First-principles data

Crystal & Space group & Case & Functional & Ionization potential [eV] \\
\hline
trigonal K$_{2}$PtC$_{2}$(11$\bar{2}$0) surface & #164 & 12.7 Å slab & HSE06@PBE & 3.2 \\